Computed values

Calculations on Au at the Σ13 (431)[-111] symmetric tilt grain boundary in bcc Mo (one solute atom per 1.01 nm²) with DFT (PBEsol) (remark: only its sign in r2SCAN was checked against measurements) yield a Rice-Wang ΔW_sep per solute, most favorable free-surface site on either side of the fracture (< 0 embrittling) of -1.34 eV.
Calculations on Mo(110)/bcc-Ta(110) (coincidence interface, interfacial solute: Bi) (one solute atom per 0.63 nm², matched at 9:8 surface cells, rotated by 19.5°, Ta strained by 1.1% and 1.1%) with RPBE (remark: the same calculation in r2SCAN missed its lab check; an idealized interface, with no sites tried inside the Ta; an atom of the conductor has entered the other material) yield an effect of solute on work of separation, per solute atom, Rice-Wang (positive = cohesion-enhancing, negative = embrittling), Ta-side fracture surface carrying the solute of -4.74 eV.
With RPBE, we obtain for substitutional Mn on Co sites at the CoSi(001)/TiN(111) interface (B20 CoSi, Ti-terminated TiN) (one solute atom per 1.15 nm², matched at 6:15 surface cells, rotated by 0°, TiN strained by 1.5% and -2.4%) (remark: the same calculation in r2SCAN missed its lab check; an idealized interface, with no sites tried inside the TiN; the interface was relaxed in a higher electronic state; the conductor would break within itself first) a Rice-Wang strengthening energy per solute atom (positive = strengthening, negative = embrittling), solute remaining on the CoSi surface of 0.17 eV.
Calculations on Mg at the coincidence interface of Rh(111) with two sheets of graphene (one solute atom per 0.81 nm², matched at 13:16 surface cells, rotated by 13.9°, graphene strained by -1.6% and -1.6%) with RPBE+D4 (remark: the same calculation in r2SCAN missed its lab check; an idealized interface, with no sites tried inside the graphene; its dispersion energy is unsure; its electronic state is unsure) yield a change in ideal cleavage energy per impurity atom with the impurity staying on graphene (Rice–Wang, negative if weakening) of 2.32 eV.
With RPBE, we obtain for Mg at the (11-23)[1-100] symmetric tilt grain boundary in hcp Ru (one solute atom per 0.83 nm²) (remark: only its sign in r2SCAN was checked against measurements) a Rice-Wang ΔW_sep per solute, most favorable free-surface site on either side of the fracture (< 0 embrittling) of -0.95 eV.
Calculations on B substituting for Si at the coincidence interface of tetragonal MoSi2(110) with bcc Ta(110) (one solute atom per 1.06 nm², matched at 3:7 surface cells, rotated by 24.7°, Ta strained by 1.4% and -3.1%) with r2SCAN meta-GGA (remark: this method missed its lab check; an idealized interface, with no sites tried inside the Ta; the conductor would break within itself first) yield a Rice-Wang strengthening energy per solute atom (positive = strengthening, negative = embrittling), solute remaining on the MoSi2 surface of -0.16 eV and a change in interfacial work of separation ΔW_sep per area, solute on the MoSi2 side after fracture of -0.02 J m⁻².
With RPBE, we obtain for S_Ir substitutional defect at the coincidence-site interface of IrAl(110) and Ta-terminated WC-structured TaN(0001) (one solute atom per 1.14 nm², matched at 9:16 surface cells, rotated by 5.9°, TaN strained by -0.4% and -4.2%) (remark: the same calculation in r2SCAN missed its lab check; an idealized interface, with no sites tried inside the TaN; the conductor would break within itself first) a Rice-Wang strengthening energy per solute atom (positive = strengthening, negative = embrittling), solute remaining on the TaN surface of -3.60 eV.
With RPBE, we obtain for Ag substituting for Si at the coincidence interface of Si-terminated CoSi2(111) with Ta-terminated WC-type TaN(0001) (one solute atom per 0.86 nm², matched at 7:12 surface cells, rotated by 10.9°, TaN strained by -2.2% and -2.2%) (remark: the same calculation in r2SCAN missed its lab check; an idealized interface, with no sites tried inside the TaN; the conductor would break within itself first) a Rice-Wang strengthening energy per solute atom (positive = strengthening, negative = embrittling), solute remaining on the CoSi2 surface of -0.47 eV.
With DFT (PBEsol), we obtain for Ru at the Σ7 (321)[-111] symmetric tilt grain boundary in fcc Rh (one solute atom per 0.81 nm²) (remark: only its sign in r2SCAN was checked against measurements) a Rice-Wang ΔW_sep per solute, most favorable free-surface site on either side of the fracture (< 0 embrittling) of -0.05 eV.
Calculations on Ta substituting for Si at the (112)[1-10] symmetric tilt grain boundary in C11b WSi2 (one solute atom per 0.82 nm²) with RPBE (remark: not checked against measurements) yield a Rice-Wang ΔW_sep per solute, most favorable free-surface site on either side of the fracture (< 0 embrittling) of 0.49 eV.
With RPBE, we obtain for Ge on a Cu site at the Σ5 (310)[001] symmetric tilt grain boundary of θ-phase CuAl2 (one solute atom per 0.91 nm²) (remark: not checked against measurements) a Rice-Wang ΔW_sep per solute, most favorable free-surface site on either side of the fracture (< 0 embrittling) of -1.16 eV.
With r2SCAN meta-GGA, we obtain for Mn substituting for Ti at the (131) twin boundary in C54 TiSi2 (one solute atom per 0.73 nm², with a the shortest axis and c the longest) (remark: not checked against measurements) an effect of solute on work of separation, per solute atom, Rice-Wang (positive = cohesion-enhancing, negative = embrittling), without solute rearrangement to other surface sites of -0.36 eV, a ΔW_sep per unit area, no solute redistribution after cleavage of -0.08 J m⁻² and an E(solute at its as-cleaved free-surface site) − E(solute substituted in bulk TiSi2) of -0.66 eV.
With r2SCAN meta-GGA, we obtain for La at the Mo(001)/TiN(001) coincidence interface (one solute atom per 0.79 nm², matched at 8:9 surface cells, rotated by 45°, TiN strained by -0.7% and -0.7%) (remark: this method missed its lab check; an idealized interface, with no sites tried inside the TiN) an effect of solute on work of separation, per solute atom, Rice-Wang (positive = cohesion-enhancing, negative = embrittling), Mo-side fracture surface carrying the solute of -2.38 eV and a change in work of separation per unit area (solute on the Mo fracture surface) of -0.48 J m⁻².
With RPBE, we obtain for Ge at the Ru(0001)/TiN(111) coincidence interface with Ti-terminated TiN (one solute atom per 1.01 nm², matched at 16:13 surface cells, rotated by 13.9°, TiN strained by 0.3% and 0.3%) (remark: the same calculation in r2SCAN missed its lab check; an idealized interface, with no sites tried inside the TiN; the conductor would break within itself first) an effect of solute on work of separation, per solute atom, Rice-Wang (positive = cohesion-enhancing, negative = embrittling), Ru-side fracture surface carrying the solute of -0.91 eV.
Calculations on Ag substituting for Al at the Σ5 (310)[001] symmetric tilt grain boundary in L12 Al3Sc (one solute atom per 1.06 nm²) with r2SCAN meta-GGA (remark: not checked against measurements) yield a Rice-Wang ΔW_sep per solute, most favorable free-surface site on either side of the fracture (< 0 embrittling) of 0.36 eV, a solute-induced change in work of separation, with the solute at its most stable site on either fracture surface of 0.05 J m⁻² and a fracture-surface segregation energy, lowest over the sites of both surfaces, relative to substitutional solute in bulk Al3Sc (negative = attractive) of -0.19 eV.
Calculations on interstitial B at the coincidence interface of tetragonal MoSi2(110) with Ti(0001) (one solute atom per 0.71 nm², matched at 4:9 surface cells, rotated by 0.1°, Ti strained by 2.8% and 2.5%) with r2SCAN meta-GGA (remark: this method missed its lab check; an idealized interface, with no sites tried inside the Ti; a lower, rearranged form isn't counted; the conductor would break within itself first) yield a Rice-Wang strengthening energy per solute atom (positive = strengthening, negative = embrittling), solute remaining on the MoSi2 surface of 0.70 eV and a change in interfacial work of separation ΔW_sep per area, solute on the MoSi2 side after fracture of 0.16 J m⁻².